## O-doped InP (F-43m, 6.25% of P sites substituted, 1.2×10²¹ cm⁻³), periodically arranged neutral impurities, cell dimensions from r2SCAN+rVV10 for the undoped crystal, no spin-orbit interaction
DFT (r2SCAN) results
remark: not checked against measurements; its carriers are neither clearly free nor bound; the conduction band edge is ill-defined
doping-induced shift of the lowest level of the split conduction band edge: -0.969 eV
spectral weight of the lowest CBM-derived level: 61 %
shift of the second-lowest split CBM level upon doping: 0.872 eV
spectral weight of the second-lowest sublevel of the split CBM: 28 %
shift ΔE of the third-lowest CBM-derived level upon doping: 1.463 eV
spectral weight of the third-lowest level into which the conduction band edge splits: 7 %

## Ge-doped 4H-SiC (P6₃mc, 1.3×10²¹ cm⁻³, 2.78% of C sites substituted), periodic neutral impurity centers of 3m symmetry, pseudo-cubic site with a first shell of 4 Si, pristine r2SCAN lattice vectors, non-SOC calculation
LAK on r2SCAN geometries results
remark: not checked against measurements; another form is close in energy, and other methods may prefer it
doping-induced shift of the lowest level of the split conduction band edge: -0.005 eV
spectral weight of the lowest CBM-derived level: 88 %
shift of the second-lowest split CBM level upon doping: 0.100 eV
spectral weight of the second-lowest sublevel of the split CBM: 9 %

## diamond-structure Si (Fd-3m) in which Te replaces 0.463% of the atoms (N_Te = 2.3×10²⁰ cm⁻³), periodically doped with neutral impurities, r2SCAN cell parameters from before doping, excluding SOC
TASK on r2SCAN geometries results
remark: not checked against measurements; its carriers are neither clearly free nor bound; the conduction band edge is ill-defined
doping-induced shift of the lowest level of the split conduction band edge: -0.144 eV
spectral weight of the lowest CBM-derived level: 36 %
shift of the second-lowest split CBM level upon doping: -0.049 eV
spectral weight of the second-lowest sublevel of the split CBM: 49 %
shift ΔE of the third-lowest CBM-derived level upon doping: 0.241 eV
spectral weight of the third-lowest level into which the conduction band edge splits: 13 %

## InGaZnO4:Sn (R3m, 25% substitution on the Zn site, [Sn] = 3.1×10²¹ cm⁻³), crystalline, separate Ga and Zn layers, periodic dopants (q = 0), undoped r2SCAN cell, w/o SOC
HSE06 on r2SCAN geometries results
remark: not checked against measurements; the conduction band edge is ill-defined
doping-induced shift of the lowest level of the split conduction band edge: -1.210 eV
spectral weight of the lowest CBM-derived level: 74 %
shift of the second-lowest split CBM level upon doping: 1.598 eV
spectral weight of the second-lowest sublevel of the split CBM: 25 %

## SnO2:W (P42/mnm, 3.12% of Sn sites, [W] = 8.6×10²⁰ cm⁻³), periodically doped with neutral impurities, r2SCAN cell parameters from before doping, excluding SOC
DFT (r2SCAN) results
remark: not checked against measurements
dopant-induced energy shift of the lowest level arising from conduction-band-edge splitting in the majority-spin channel: -0.273 eV
spectral weight carried by the lowest component of the split majority-spin conduction band edge: 8 %
doping-induced conduction band edge shift ΔE_c for the second split level from the bottom (majority spin): 0.067 eV
spectral weight of the second-lowest level into which the conduction band edge splits (majority spin): 89 %

## N-doped Si (Fd-3m, 3.12 at.% substitutional N, 1.5×10²¹ cm⁻³), without spin-orbit coupling, r2SCAN cell size and shape kept as before doping, periodically spaced neutral dopants, local point group 3m
LAK on r2SCAN geometries results
remark: not checked against measurements; another form is close in energy, and other methods may prefer it
minority-spin energy shift of the lowest split CBM component (doped minus undoped): -0.138 eV
share of the minority-spin CBM spectral weight carried by the lowest split level: 56 %
dopant-induced shift ΔE of the second-lowest sublevel of the minority-spin conduction-band edge: 0.362 eV
share of the conduction-band-edge spectral weight in its second-lowest split component (minority spin): 33 %

## 3C-SiC (space group F-43m) with 1.56% of the C atoms replaced by Sn (7.6×10²⁰ cm⁻³), periodically doped with neutral impurities, r2SCAN cell parameters from before doping, excluding SOC
HSE06 on r2SCAN geometries results
remark: not checked against measurements
doping-induced shift of the lowest level of the split conduction band edge: -0.164 eV
spectral weight of the lowest CBM-derived level: 32 %
shift of the second-lowest split CBM level upon doping: 0.046 eV
spectral weight of the second-lowest sublevel of the split CBM: 66 %

## Ge (Fd-3m) with Al on 0.463% of the Ge sites (2.0×10²⁰ cm⁻³), periodic array of neutral dopants, at the undoped r2SCAN lattice, no spin-orbit coupling, conduction band edge taken at L
TASK on r2SCAN geometries results
remark: not checked against measurements
doping-induced shift of the lowest level of the split conduction band edge: 0.012 eV
spectral weight of the lowest CBM-derived level: 75 %
shift of the second-lowest split CBM level upon doping: 0.060 eV
spectral weight of the second-lowest sublevel of the split CBM: 24 %

## β-Ga2O3 (space group C2/m) doped with 9.5×10²⁰ cm⁻³ Ta substituting for 2.5% of the Ga, uncharged dopants in a regular array, each next to 6 oxygen atoms, r2SCAN lattice as before doping, SOC ignored
LAK on r2SCAN geometries results
remark: not checked against measurements
dopant-induced energy shift of the lowest level arising from conduction-band-edge splitting in the majority-spin channel: -0.078 eV
spectral weight carried by the lowest component of the split majority-spin conduction band edge: 59 %
doping-induced conduction band edge shift ΔE_c for the second split level from the bottom (majority spin): 0.151 eV
spectral weight of the second-lowest level into which the conduction band edge splits (majority spin): 40 %

## P-site-doped InP (F-43m) with 7.3×10²⁰ S atoms per cm³ (3.7% of that sublattice), periodically arranged neutral impurities, cell dimensions from r2SCAN+rVV10 for the undoped crystal, no spin-orbit interaction
HSE06 on r2SCAN geometries results
remark: not checked against measurements
doping-induced shift of the lowest level of the split conduction band edge: -0.193 eV
spectral weight of the lowest CBM-derived level: 91 %
shift of the second-lowest split CBM level upon doping: 0.558 eV
spectral weight of the second-lowest sublevel of the split CBM: 8 %

## 3C-SiC (space group F-43m) doped with 3.0×10²¹ cm⁻³ Te occupying 6.25% of the C sites, periodically doped with neutral impurities, r2SCAN cell parameters from before doping, excluding SOC
HSE06 on r2SCAN geometries results
remark: not checked against measurements
doping-induced shift of the lowest level of the split conduction band edge: -1.720 eV
spectral weight of the lowest CBM-derived level: 31 %
shift of the second-lowest split CBM level upon doping: 0.064 eV
spectral weight of the second-lowest sublevel of the split CBM: 66 %

## 3C-SiC (space group F-43m) doped with 3.0×10²¹ cm⁻³ P occupying 6.25% of the C sites, periodically doped with neutral impurities, r2SCAN cell parameters from before doping, excluding SOC
TASK on r2SCAN geometries results
remark: not checked against measurements
doping-induced shift of the lowest level of the split conduction band edge: -0.715 eV
spectral weight of the lowest CBM-derived level: 32 %
shift of the second-lowest split CBM level upon doping: -0.047 eV
spectral weight of the second-lowest sublevel of the split CBM: 66 %

## In-site-doped InP (F-43m) with 7.3×10²⁰ Ge atoms per cm³ (3.7% of that sublattice), periodically arranged neutral impurities, cell dimensions from r2SCAN+rVV10 for the undoped crystal, no spin-orbit interaction
DFT (r2SCAN) results
remark: not checked against measurements; its carriers are neither clearly free nor bound; the conduction band edge is ill-defined
doping-induced shift of the lowest level of the split conduction band edge: -0.369 eV
spectral weight of the lowest CBM-derived level: 55 %
shift of the second-lowest split CBM level upon doping: 0.272 eV
spectral weight of the second-lowest sublevel of the split CBM: 44 %

## SnO2 (P42/mnm) with As on 4.17% of the Sn sites (1.1×10²¹ cm⁻³), periodic array of neutral dopants, at the undoped r2SCAN lattice, no spin-orbit coupling
TASK on r2SCAN geometries results
remark: not checked against measurements
doping-induced shift of the lowest level of the split conduction band edge: -0.388 eV
spectral weight of the lowest CBM-derived level: 87 %
shift of the second-lowest split CBM level upon doping: 1.808 eV
spectral weight of the second-lowest sublevel of the split CBM: 10 %

## Si (Fd-3m) with Bi on 0.463% of the Si sites (2.3×10²⁰ cm⁻³), periodic array of neutral dopants, at the undoped r2SCAN lattice, no spin-orbit coupling
LAK on r2SCAN geometries results
remark: not checked against measurements
doping-induced shift of the lowest level of the split conduction band edge: -0.057 eV
spectral weight of the lowest CBM-derived level: 46 %
shift of the second-lowest split CBM level upon doping: -0.013 eV
spectral weight of the second-lowest sublevel of the split CBM: 50 %

## 4H-SiC (P63mc) with N on 6.25% of the C sites (3.0×10²¹ cm⁻³), periodic array of neutral dopants, site beside 4 Si (quasi-cubic), at the undoped r2SCAN lattice, site symmetry 3m, no spin-orbit coupling
HSE06 on r2SCAN geometries results
remark: not checked against measurements; another form is close in energy, and other methods may prefer it; the conduction band edge is ill-defined
doping-induced shift of the lowest level of the split conduction band edge: -1.017 eV
spectral weight of the lowest CBM-derived level: 25 %
shift of the second-lowest split CBM level upon doping: -0.098 eV
spectral weight of the second-lowest sublevel of the split CBM: 57 %
shift ΔE of the third-lowest CBM-derived level upon doping: 0.095 eV
spectral weight of the third-lowest level into which the conduction band edge splits: 15 %

## Ta-doped 2H-MoSe2 (P63/mmc, 12.5% of Mo sites substituted, 2.0×10²¹ cm⁻³), layered bulk, periodic dopants (q = 0), undoped r2SCAN+rVV10 cell, w/o SOC
HSE06 on r2SCAN+rVV10 geometries results
remark: not checked against measurements
minority-spin energy shift of the lowest split CBM component (doped minus undoped): 0.082 eV
share of the minority-spin CBM spectral weight carried by the lowest split level: 77 %
dopant-induced shift ΔE of the second-lowest sublevel of the minority-spin conduction-band edge: 0.229 eV
share of the conduction-band-edge spectral weight in its second-lowest split component (minority spin): 15 %

## chlorine-doped 2H-WS2 (P63/mmc) at a doping level of 7.7×10²⁰ atoms/cm³ (2.08% S-site substitution), layered bulk, periodic dopants (q = 0), undoped r2SCAN+rVV10 cell, w/o SOC
TASK on r2SCAN+rVV10 geometries results
remark: not checked against measurements; its carriers are neither clearly free nor bound; the conduction band edge is ill-defined
dopant-induced energy shift of the lowest level arising from conduction-band-edge splitting in the majority-spin channel: -0.299 eV
spectral weight carried by the lowest component of the split majority-spin conduction band edge: 18 %
doping-induced conduction band edge shift ΔE_c for the second split level from the bottom (majority spin): -0.096 eV
spectral weight of the second-lowest level into which the conduction band edge splits (majority spin): 18 %
shift on doping of the third-lowest level into which the conduction band edge splits (majority spin): -0.055 eV
spectral weight of the third-lowest level into which the conduction band edge splits (majority spin): 23 %

## diamond-structure Ge (Fd-3m) in which Ga replaces 1.56% of the atoms (N_Ga = 6.8×10²⁰ cm⁻³), neutral dopants arranged periodically, fixed undoped r2SCAN cell, without spin-orbit interaction, E_c evaluated at L
LAK on r2SCAN geometries results
remark: not checked against measurements
doping-induced shift of the lowest level of the split conduction band edge: 0.038 eV
spectral weight of the lowest CBM-derived level: 85 %
shift of the second-lowest split CBM level upon doping: 0.197 eV
spectral weight of the second-lowest sublevel of the split CBM: 13 %

## GaAs (F-43m) with Ge on 3.7% of the Ga sites (8.1×10²⁰ cm⁻³), periodic array of neutral dopants, at the undoped r2SCAN lattice, no spin-orbit coupling
LAK on r2SCAN geometries results
remark: not checked against measurements; its carriers are neither clearly free nor bound; the conduction band edge is ill-defined
doping-induced shift of the lowest level of the split conduction band edge: -0.418 eV
spectral weight of the lowest CBM-derived level: 37 %
shift of the second-lowest split CBM level upon doping: 0.097 eV
spectral weight of the second-lowest sublevel of the split CBM: 62 %

## N-doped SiGe (F-43m, 6.25% of Si sites substituted, 1.5×10²¹ cm⁻³), atomically ordered alloy, neutral dopants on a regular lattice, r2SCAN cell of the dopant-free crystal, SOC off
DFT (r2SCAN) results
remark: not checked against measurements; the conduction band edge is ill-defined
doping-induced shift of the lowest level of the split conduction band edge: -0.376 eV
spectral weight of the lowest CBM-derived level: 25 %
shift of the second-lowest split CBM level upon doping: 0.147 eV
spectral weight of the second-lowest sublevel of the split CBM: 69 %

## 2H-MoSe2 (P63/mmc) with Br on 6.25% of the Se sites (2.0×10²¹ cm⁻³), bulk layered crystal, periodic array of neutral dopants, at the undoped r2SCAN+rVV10 lattice, no spin-orbit coupling
LAK on r2SCAN+rVV10 geometries results
remark: not checked against measurements; its carriers are neither clearly free nor bound; the conduction band edge is ill-defined
dopant-induced energy shift of the lowest level arising from conduction-band-edge splitting in the majority-spin channel: -0.611 eV
spectral weight carried by the lowest component of the split majority-spin conduction band edge: 17 %
doping-induced conduction band edge shift ΔE_c for the second split level from the bottom (majority spin): -0.186 eV
spectral weight of the second-lowest level into which the conduction band edge splits (majority spin): 53 %
shift on doping of the third-lowest level into which the conduction band edge splits (majority spin): 0.146 eV
spectral weight of the third-lowest level into which the conduction band edge splits (majority spin): 14 %

## SiGe (F-43m) with Tl on 3.12% of the Si sites (7.3×10²⁰ cm⁻³), ordered alloy, periodic array of neutral dopants, at the undoped r2SCAN lattice, no spin-orbit coupling
TASK on r2SCAN geometries results
remark: not checked against measurements
doping-induced shift of the lowest level of the split conduction band edge: 0.037 eV
spectral weight of the lowest CBM-derived level: 86 %
shift of the second-lowest split CBM level upon doping: 0.184 eV
spectral weight of the second-lowest sublevel of the split CBM: 11 %

## As-site-doped GaAs (F-43m) with 6.9×10²⁰ O atoms per cm³ (3.12% of that sublattice), periodically doped with neutral impurities, r2SCAN cell parameters from before doping, excluding SOC
HSE06 on r2SCAN geometries results
remark: not checked against measurements; its carriers are neither clearly free nor bound; the conduction band edge is ill-defined
doping-induced shift of the lowest level of the split conduction band edge: -1.033 eV
spectral weight of the lowest CBM-derived level: 38 %
shift of the second-lowest split CBM level upon doping: 0.241 eV
spectral weight of the second-lowest sublevel of the split CBM: 48 %

## 4H-SiC (P63mc) with B on 1.56% of the C sites (7.6×10²⁰ cm⁻³), periodic array of neutral dopants, site beside 4 Si (quasi-cubic), at the undoped r2SCAN lattice, site symmetry 3m, no spin-orbit coupling
LAK on r2SCAN geometries results
remark: not checked against measurements; another form is close in energy, and other methods may prefer it; its carriers are neither clearly free nor bound
minority-spin energy shift of the lowest split CBM component (doped minus undoped): 0.020 eV
share of the minority-spin CBM spectral weight carried by the lowest split level: 65 %
dopant-induced shift ΔE of the second-lowest sublevel of the minority-spin conduction-band edge: 0.086 eV
share of the conduction-band-edge spectral weight in its second-lowest split component (minority spin): 30 %

## 4H-SiC (P63mc) with Bi on 6.25% of the Si sites (3.0×10²¹ cm⁻³), periodic array of neutral dopants, site beside 4 C (quasi-cubic), at the undoped r2SCAN lattice, site symmetry 3m, no spin-orbit coupling
LAK on r2SCAN geometries results
remark: not checked against measurements; another form is close in energy, and other methods may prefer it; its carriers are neither clearly free nor bound; the conduction band edge is ill-defined
doping-induced shift of the lowest level of the split conduction band edge: -1.030 eV
spectral weight of the lowest CBM-derived level: 12 %
shift of the second-lowest split CBM level upon doping: -0.172 eV
spectral weight of the second-lowest sublevel of the split CBM: 63 %
shift ΔE of the third-lowest CBM-derived level upon doping: -0.035 eV
spectral weight of the third-lowest level into which the conduction band edge splits: 14 %

## B-doped 4H-SiC (P6₃mc, 1.3×10²¹ cm⁻³, 2.78% of Si sites substituted), periodically repeated neutral dopants, h site coordinated by 4 C, r2SCAN lattice constants of the pristine host, site symmetry 3m, no SOC
LAK on r2SCAN geometries results
remark: not checked against measurements; another form is close in energy, and other methods may prefer it
doping-induced shift of the lowest level of the split conduction band edge: 0.087 eV
spectral weight of the lowest CBM-derived level: 87 %
shift of the second-lowest split CBM level upon doping: 0.285 eV
spectral weight of the second-lowest sublevel of the split CBM: 12 %

## InGaZnO4 (R3m) with Sb on 6.25% of the Zn sites (7.7×10²⁰ cm⁻³), crystal with Ga and Zn in separate layers, periodic array of neutral dopants, at the undoped r2SCAN lattice, site symmetry m, no spin-orbit coupling
DFT (r2SCAN) results
remark: not checked against measurements
doping-induced shift of the lowest level of the split conduction band edge: -0.765 eV
spectral weight of the lowest CBM-derived level: 40 %
shift of the second-lowest split CBM level upon doping: 0.394 eV
spectral weight of the second-lowest sublevel of the split CBM: 58 %

## SiGe (F-43m) with C on 3.7% of the Si sites (8.7×10²⁰ cm⁻³), ordered alloy, periodic array of neutral dopants, at the undoped r2SCAN lattice, no spin-orbit coupling
LAK on r2SCAN geometries results
remark: not checked against measurements; the conduction band edge is ill-defined
doping-induced shift of the lowest level of the split conduction band edge: -0.058 eV
spectral weight of the lowest CBM-derived level: 29 %
shift of the second-lowest split CBM level upon doping: 0.028 eV
spectral weight of the second-lowest sublevel of the split CBM: 68 %

## N-doped 4H-SiC (P6₃mc, 1.0×10²¹ cm⁻³, 2.08% of Si sites substituted), periodically repeated neutral dopants, h site coordinated by 4 C, r2SCAN lattice constants of the pristine host, site symmetry 3m, no SOC
HSE06 on r2SCAN geometries results
remark: not checked against measurements; another form is close in energy, and other methods may prefer it
dopant-induced energy shift of the lowest level arising from conduction-band-edge splitting in the majority-spin channel: -0.058 eV
spectral weight carried by the lowest component of the split majority-spin conduction band edge: 25 %
doping-induced conduction band edge shift ΔE_c for the second split level from the bottom (majority spin): 0.087 eV
spectral weight of the second-lowest level into which the conduction band edge splits (majority spin): 65 %

## β-Ga2O3 (space group C2/m) doped with 9.5×10²⁰ cm⁻³ W substituting for 2.5% of the Ga, uncharged dopants in a regular array, each next to 6 oxygen atoms, r2SCAN lattice as before doping, SOC ignored
DFT (r2SCAN) results
remark: not checked against measurements; dopant states pin the Fermi level, so the carrier count is an estimate
dopant-induced energy shift of the lowest level arising from conduction-band-edge splitting in the majority-spin channel: -0.093 eV
spectral weight carried by the lowest component of the split majority-spin conduction band edge: 30 %
doping-induced conduction band edge shift ΔE_c for the second split level from the bottom (majority spin): 0.093 eV
spectral weight of the second-lowest level into which the conduction band edge splits (majority spin): 67 %

## Ge-doped InAs (F-43m, 6.25% of In sites substituted, 1.1×10²¹ cm⁻³), periodically arranged neutral impurities, cell dimensions from r2SCAN+rVV10 for the undoped crystal, no spin-orbit interaction
HSE06 on r2SCAN geometries results
remark: not checked against measurements
doping-induced shift of the lowest level of the split conduction band edge: -0.295 eV
spectral weight of the lowest CBM-derived level: 90 %
shift of the second-lowest split CBM level upon doping: 1.598 eV
spectral weight of the second-lowest sublevel of the split CBM: 8 %